Simulation summary

[MACE-MPA-0 (machine-learned potential)] ZrVN2 (P-6m2): bulk modulus = 215 GPa